K$_2$BeF$_4$ (potassium tetrafluoroberyllate) in I$\bar{4}$ by HSE06 hybrid DFT => formation energy -3.09 eV per atom
Th$_6$Ni$_5$Bi$_5$Sb$_3$ in R3m by r2SCAN meta-GGA => volume 28.9 Å³ per atom
RaBa$_2$Sb$_2$ in Pnma by HSE06 hybrid DFT => theoretical minimum direct band gap 0.84 eV
Ca$_3$NpSi$_4$ in Pmm2 by r2SCAN meta-GGA => total magnetic moment per atom 0.00 μB/atom
TaOsB in P$\bar{6}$2m by DFT (PBE) => bulk modulus B 312 GPa
WGdBaNaO6 in F-43m by r2SCAN meta-GGA => volume 14.6 Å³ per atom
La$_3$Ti$_2$O$_7$ in I4/mmm by r2SCAN meta-GGA => total magnetic moment per atom 0.00 μB/atom
rock-salt CaSe in Fm-3m by HSEsol => theoretical energy gap 2.85 eV; vs lab value: band gap = 3.85 eV (NaCl type, single crystal, 2 K, indirect, X conduction band to Gamma valence band)
La2SnTe3 in P-4m2 by r2SCAN+rVV10 => ρ$_{calc}$ 6.83 g/cm^3, energy above the convex hull of competing phases 39 meV/atom, cohesive energy E$_c$ 4.77 eV per atom
Au$_2$MnGa in I4/mmm by r2SCAN meta-GGA => bulk modulus B 117 GPa
CuZn$_2$AlSe$_4$ in I$\bar{4}$ by r2SCAN meta-GGA => formation energy -0.80 eV per atom
Cs$_2$NiF$_6$ (cesium hexafluoronickelate(IV)) in Fm$\bar{3}$m by r2SCAN meta-GGA => ρ$_{calc}$ 4.14 g/cm^3, energy above the convex hull of competing phases -119 meV/atom, cohesive energy E$_c$ 3.76 eV per atom
Sr$_2$Yb$_7$As$_6$ in R$\bar{3}$ by DFT (PBE) => total magnetic moment per atom 0.00 μB/atom
K$_2$LiNbO$_4$ in Pc by r2SCAN meta-GGA => ρ$_{calc}$ 2.99 g/cm^3, cohesive energy E$_c$ 5.08 eV per atom
Li$_2$PtAu in Fm$\bar{3}$m by r2SCAN+rVV10 => formation energy -0.49 eV per atom
PdCdH in P4/mmm by r2SCAN meta-GGA => volume 12.8 Å³ per atom
Li3ZnAlS4 in P21 by r2SCAN meta-GGA => formation energy -1.35 eV per atom
Li4SnS4 in C2 by DFT (PBEsol) => total magnetic moment per atom 0.00 μB/atom
MoNiP$_2$ in P6$_3$/mmc by DFT (PBE) => formation energy -0.60 eV per atom
La$_2$AgIn in Fm$\bar{3}$m by r2SCAN meta-GGA (remark: the magnetic order is undecided) => highest magnetic moment on any atom 0.08 Bohr magnetons, magnetization 0.03 T, absolute DOS spin polarization at E$_F$ 44 %, energetic preference for ferromagnetism over the lowest-lying alternative ordering 2 meV per magnetic atom
KPF$_6$ (potassium hexafluorophosphate) in P6$_3$/m by r2SCAN meta-GGA => theoretical energy gap 8.49 eV
KFeF$_4$ (potassium tetrafluoroferrate(III)) in Cmcm by DFT (PBE) => theoretical energy gap 1.31 eV
ordered Cs$_{0.5}$Li$_{1.5}$HgS$_2$ in I$\bar{4}$m2 by HSE06 hybrid DFT => theoretical minimum direct band gap 2.25 eV
Y$_3$FeO$_6$ in Cmc2$_1$ by HSE06 hybrid DFT => theoretical energy gap 4.35 eV
K$_2$GeBr$_6$ in Fm$\bar{3}$m by DD-r2SCANH with spin-orbit coupling => theoretical energy gap 2.42 eV
CsBaSb in P$\bar{6}$2m by r2SCAN+rVV10 => total magnetic moment per atom 0.00 μB/atom
B2 LuAu in Pm$\bar{3}$m by r2SCAN meta-GGA => shear modulus 41 GPa, Young's modulus E 109 GPa
LiCuTe in P4/nmm by HSE06 hybrid DFT => formation energy -0.69 eV per atom
EuGd3Al4 in I4/mmm by DFT (PBE) => total magnetic moment per atom 0.04 μB/atom
Y2Co3 in Cmce by r2SCAN meta-GGA => total magnetic moment per atom 0.00 μB/atom
BeTi$_2$O$_4$ in F$\bar{4}$3m by DFT (PBE) => ρ$_{calc}$ 4.26 g/cm^3, energy above the convex hull of competing phases 64 meV/atom, cohesive energy E$_c$ 6.61 eV per atom, electronic DOS g(E$_F$) 0.48 per eV per atom
ZnIn$_2$Te$_4$ (zinc indium telluride) in I$\bar{4}$ by r2SCAN meta-GGA => volume 34.3 Å³ per atom